{"formula": "reaction Al(CH3CH(CH2)CH3)3F* → Al(CH3CH(CH2)CH3)2F* + CH3CH(CH2)CH3* on Al-terminated γ-TiAl(110)", "xc": "rev-vdW-DF2", "Al-C distance in the transition state (breaking bond) [Å]": 3.09, "magnitude of the transition state's imaginary frequency (rigid slab) [cm-1]": 48, "net Bader charge on the adsorbate in the transition state [e]": -0.95, "zero-point correction to the forward barrier [eV]": 0.00}
{"formula": "gaseous Ni(CO)2(SMe2)", "case": "name: dicarbonyl(dimethyl sulfide)nickel", "xc": "r2SCAN-D4//ωB97X-D3(BJ)", "remark": "not checked against measurements; the double hybrid and the other functionals disagree; more diffuse functions might bind the anion more", "adiabatic electron affinity [eV]": 0.51, "anion vertical detachment energy [eV]": 0.55}
{"formula": "W (110), bare", "case": "reaction C5H14NSi* + NH3 → SiMe3(NMe2) + NH2* at a full inhibitor layer of (dimethylamino)trimethylsilane (bound by SiMe3(NMe2) → SiC5H14N* + ½ H2; 2.0 per nm²), 1.48 nm² surface unit cell, gas-phase pressure of 10 Pa", "xc": "transition-state theory on optB88-vdW//r2SCAN+rVV10", "remark": "r2SCAN+rVV10 missed its lab check on layers' densities and losses; includes a rearrangement of the surface", "Arrhenius activation energy of the reaction from the adsorbed state (250 °C) [eV]": 1.09, "log10 of the rate constant of the reaction from the adsorbed state in s⁻¹ (250 °C)": 1.6}
{"formula": "freestanding (010)-oriented Hf₀.₅Zr₀.₅O₂ thin film 4 cation layers thick, cut from the ferroelectric orthorhombic Pca2_1 phase", "case": "c-axis polarization, alternating hafnium and zirconium planes, H₂O uptake of 2 per 27 Å² per side", "xc": "HSE06 on r2SCAN+rVV10 geometries", "remark": "not checked against measurements", "energy relative to the bulk monoclinic (P21/c) phase and free H2O at 0 K [meV per cation]": 53.3, "energy of the crystal that it was cut from relative to the bulk monoclinic (P21/c) phase [meV per cation]": 66.5}
{"formula": "splitting of surface-bound SiN into adsorbed nitrogen and silicon atoms on Ir(111)", "xc": "r2SCAN+rVV10//rev-vdW-DF2", "remark": "not checked against measurements", "reaction energy (each species adsorbed separately) [eV]": -0.79}
{"formula": "perovskite-type SrTiO₃ in which yttrium replaces 1 of the strontium atoms and aluminum replaces 1 of the titanium atoms in 8 formula units", "case": "one SQS supercell relaxed to zero stress, P1 symmetry, pseudocubic a ≤ b ≤ c", "xc": "DFT (PBEsol)", "remark": "not checked against measurements", "lattice constant a [Å]": 3.855, "lattice constant b [Å]": 3.865, "lattice constant c [Å]": 3.877, "volume per formula unit [Å³]": 57.77, "mean bond angle at the anions that join octahedra [degrees]": 165.4, "largest deviation of a cell angle from 90° [degrees]": 0.1}
{"formula": "H2 adsorbed on Ru(0001) precovered with 0.6 cymene per nm²", "case": "1.59 nm² cell, cymene: p-cymene", "xc": "rev-vdW-DF2", "remark": "this method missed its lab check on clean surfaces; it may split as it lands; the clean surface's cell may differ in width", "change in adsorption energy from the clean surface (positive if weaker) [eV]": 0.04}
{"formula": "B(OMe)3 adsorbed on α-cristobalite SiO2(101) with 4.9 single silanols per nm²", "case": "molecular adsorbate, areal density 0.61 nm⁻²", "xc": "HSE06-D3//r2SCAN+rVV10", "remark": "the same calculation in r2SCAN+rVV10 missed its lab check", "adsorption energy (negative if bound) [eV]": -0.94}
{"formula": "gaseous SiCpCl⁺", "case": "doublet, cation of: chloro(cyclopentadienyl)silicon", "xc": "ωB97X-D3(BJ)", "Hirshfeld charge on the Si atom [e]": 0.47, "Hirshfeld charge on the cyclopentadienyl ligand [e]": 0.53, "Hirshfeld charge on the Cl atom [e]": 0.00, "Hirshfeld spin population on the Si atom": 0.55, "Hirshfeld spin population on the cyclopentadienyl ligand": 0.24, "Hirshfeld spin population on the Cl atom": 0.21}
{"formula": "a free-standing (110) film of 7 cation layers cut from cubic (Fm-3m) HfO2", "case": "bare, held to its symmetry", "xc": "r2SCAN on r2SCAN+rVV10 geometries", "remark": "not checked against measurements; keeps its phase only while its symmetry is held", "surface energy (mean of both faces) [J/m2]": 1.67, "energy relative to the bulk monoclinic (P21/c) phase [meV per cation]": 767.2, "magnitude of the difference between its faces' vacuum levels [eV]": 0.00}
{"formula": "phosphosilicate glass (PSG) with P:Si = 1:8 (Si₃₂P₄O₇₄ model)", "case": "reaction Si-O + HF → Si-F + H-O of one molecule with one Si-O bond, lowest among the bonds of this kind examined", "xc": "r2SCAN+rVV10", "remark": "barely checked against measurements; the glass is a bond-switching model; probably about 0.2 eV too low, to judge by coupled cluster on molecules; the molecule may have easier ways to react", "transition-state energy (relative to the free gas and the empty glass) [eV]": 0.42}
{"formula": "bilayer of H-WSTe (S-W-Te from the bottom) on WSe2 sliding from AbA BaB to AbA CbC stacking", "case": "stacking sequence read from the bottom up, capital letters denote anions, lattice-matched by strain", "xc": "rev-vdW-DF2", "remark": "not checked against measurements", "lattice constant [Å]": 3.322, "change in the electrostatic potential step (vacuum above minus below) [mV]": -36.8, "switchable 2D polarization (half the magnitude of the change in the vertical dipole per area) [pC/m]": 0.163}
{"formula": "a shorted capacitor of wurtzite Al0.67Sc0.33N (0001) on Ti-ended TiN(111) and under Ru(0001)", "case": "8 cation planes thick, ordered alloy with zigzag chains of the rarer cation, rock-salt TiN and hcp Ru strained to fit the film, abrupt single-domain model", "xc": "r2SCAN+rVV10", "remark": "not checked against measurements; the bottom electrode is strained by up to 5.6%", "difference between the polarities in the two interfaces' mean electron barrier (polarized up minus down) [eV]": -0.52, "energy difference between the polarities (polarized up minus down) [J/m²]": -1.38, "voltage on the top electrode that makes both polarities equally stable (to first order) [V]": 0.62}
{"formula": "gas-phase dissociative electron attachment e⁻ + WF5(OiPr) → WF5 + OiPr⁻", "xc": "r2SCAN-D4//ωB97X-D3(BJ)", "remark": "not checked against measurements", "thermochemical threshold energy at 0 K [eV]": 2.55}
{"formula": "2H-WS₂ (P63/mmc) substitutionally doped with arsenic to 7.7×10²⁰ cm⁻³ (2.08% of the sulfur sites)", "case": "neutral dopants periodically arranged in the layered bulk, cell fixed to the undoped r2SCAN+rVV10 one, spin-orbit interaction omitted", "xc": "TASK on r2SCAN+rVV10 geometries", "remark": "not checked against measurements", "band velocity relative to the undoped band's (corrected for the array's band folding, at the Fermi surface)": 0.97, "spectral weight kept by the unfolded band (at the Fermi surface) [%]": 91, "share of the band on As (at the Fermi surface) [%]": 3.2, "share of the band on the replaced atom before doping (at the Fermi surface) [%]": 0.7}
{"formula": "Ti-substituted Pca2₁ HfO₂, 6.25% of cation sites", "case": "(001) film, in-plane biaxial strain -3%, a single quasi-random Hf₃₀Ti₂O₆₄ configuration", "xc": "HSE06 on r2SCAN+rVV10 geometries", "remark": "not checked against measurements", "calculated band gap (counting any defect levels) [eV]": 4.71}
{"formula": "gaseous RhH(acac)(NH2)(CO)", "case": "acac: acetylacetonate", "xc": "ωB97X-D3(BJ)", "remark": "a species has a lower, rearranged form", "dipole moment [D]": 2.56}
{"formula": "the gas-phase reaction CuCp(PMe3) → CuCp + PMe3", "xc": "ωB97M-V//PBE0-D3(BJ)", "remark": "this method missed its lab check; unsure, as CCSD(T) disagrees", "bond dissociation enthalpy at 298 K [kJ/mol]": 205.5, "Gibbs energy of reaction at 298 K and 1 bar [kJ/mol]": 156, "Gibbs energy of reaction at 500 K and 1 bar [kJ/mol]": 120, "Gibbs energy of reaction at 700 K and 1 bar [kJ/mol]": 84}
{"formula": "monoclinic ZrO₂", "case": "substitutional germanium on the zirconium site (Ge_{Zr}), charge +1, spin 1/2, about C1 symmetry, nucleus: Zr with 7 O at 2.02 to 2.29 Å, 2.14 Å from the atom with the most spin", "xc": "DD-PBE0 on HSE06 geometries", "quadrupole coupling eQVzz/h of ⁹¹Zr [MHz]": -23.6, "net spin on the atom (in its Voronoi cell) [electrons]": -0.014}
{"formula": "interstitial hydrogen near the interfaces of Si₃N₄ with the two polar faces of Al₀.₂₅Ga₀.₇₅N", "case": "1.4 Å into the amorphous Si3N4 from interface 1, the metal face, (0001), of Al0.25Ga0.75N against Si3N4, bonded to 1 N at charge +1, bonded to 1 Si at charge -1", "xc": "r2SCAN meta-GGA", "remark": "one site in one model; the defect moves or rebonds away from this site; the same calculation in HSE06 missed its lab check", "transition level above valence band of Al0.25Ga0.75N (+1/-1) [eV]": 2.42}
{"formula": "gaseous InFI", "case": "name: fluoroiodoindium", "xc": "binary-encounter-Bethe (BEB) theory on Hartree-Fock orbitals with an ωB97M-V threshold", "remark": "not checked against measurements", "total electron-impact ionization cross section at 70 eV [Å²]": 9.57, "total electron-impact ionization cross section at 100 eV [Å²]": 9.23, "total electron-impact ionization cross section at 200 eV [Å²]": 7.42, "total electron-impact ionization cross section at 500 eV [Å²]": 4.51, "total electron-impact ionization cross section at 1000 eV [Å²]": 2.79}
{"formula": "wurtzite-structure ZnO alloyed with Mg at 25% cation-site occupancy, Mg atoms filling entire columns along c", "case": "fully relaxed Zn₃₆Mg₁₂O₄₈ supercell", "xc": "HSE06 hybrid DFT", "remark": "this method missed its lab check", "calculated band gap (counting any defect levels) [eV]": 3.08}
{"formula": "water-solvated [Ir(NH₃)₃(H₂O)₃]⁴⁺ cation", "case": "octahedrally coordinated, doublet spin state", "xc": "ωB97M-V/SMD//B3LYP-D4 with no outer waters", "lowest Wiberg bond order from Ir to ammonia": 0.56, "highest Wiberg bond order from Ir to ammonia": 0.58, "lowest Wiberg bond order from Ir to water": 0.33, "highest Wiberg bond order from Ir to water": 0.47}
{"formula": "an adatom of H on free-standing monolayer 2H-WSe2", "xc": "r2SCAN+rVV10", "remark": "the same atoms are lower as another defect; such values missed their lab check", "transition level above valence band (+1/0) [eV]": 0.72, "transition level below conduction band (+1/0) [eV]": 0.98, "transition level relative to the vacuum level (+1/0) [eV]": -4.62, "transition level above valence band (0/-1) [eV]": 1.51, "transition level below conduction band (0/-1) [eV]": 0.19, "transition level relative to the vacuum level (0/-1) [eV]": -3.83}